compound, space group, case, theory, DOS near EF (about ±0.4 eV) [states/eV per atom]
CuGe2Bi3, Cc, at 1 GPa, WC, 0.226